compound & case & functional & remark & log10 of the site-normalised net rate (s⁻¹) at 150 °C, parallel reactions not considered & log10 of the site-normalised net rate (s⁻¹) at 250 °C, parallel reactions not considered & log10 of the site-normalised net rate (s⁻¹) at 350 °C, parallel reactions not considered \\
\hline
a-SiO2 (4.1 OH/nm²) & reaction [C5H13O2Si]* + Ru(dmbd)(CO)3 → [C5H13O2Si]Ru(dmbd)(CO)2* + CO (Ru(dmbd)(CO)3 = tricarbonyl(2,3-dimethylbutadiene)ruthenium) at a full inhibitor layer of trimethoxy(propyl)silane (bound by Si(nPr)(OMe)3 + H* → SiC5H13O2* + CH4O; 2.8 per nm²), at a gas pressure of 10 Pa, in a 1.45 nm² simulation cell & transition-state theory on rev-vdW-DF2//r2SCAN+rVV10 & not checked against measurements; one patch of a glass that a learned potential made; the slab has a lower form; with estimated vibrations & -22.8 & -19.1 & -16.6 \\